Calculated properties

At the r2SCAN meta-GGA level, CeSm3N4 (Cmmm) shows a nearest-neighbour Ce–N distance of 2.49 Å and a nearest-neighbour Sm–N distance of 2.52 Å.
According to r2SCAN meta-GGA, AuZnIn2 intermetallic (Amm2) has a 11 component of the elastic stiffness tensor in Voigt notation of 86.9 GPa, a 12 component of the elastic stiffness tensor in Voigt notation of 52.5 GPa, a 13 component of the elastic stiffness tensor in Voigt notation of 67.1 GPa, a 22 component of the elastic stiffness tensor in Voigt notation of 70.1 GPa, a 23 component of the elastic stiffness tensor in Voigt notation of 59.2 GPa and a 33 component of the elastic stiffness tensor in Voigt notation of 123 GPa.